DFT results

When a surface Cu atom (bonded to 9 Cu, and to C of the adsorbate; 0.1 Å above the adsorbate-free surface's top heavy atom) beside reacted LaCp3 (split into C10H10La (on Cu) and C5H5 (on Cu)) on pristine copper (111) substrate (surface concentration Γ = 1.14 nm⁻²) is calculated with r²SCAN ΔSCF on r²SCAN+rVV10 geometries (remark: its lab check passed, but had no case like this; other products may be lower), the Cu 2p3/2 core-level binding energy relative to EF (calibrated against one experimental peak) is 932.75 eV, the Cu 2p3/2 binding energy shift relative to the substrate peak is -0.05 eV, the initial-state component of the Cu 2p3/2 binding energy shift with respect to the substrate line is -0.06 eV and the relaxation contribution to the Cu 2p3/2 chemical shift with respect to the substrate peak is 0.01 eV.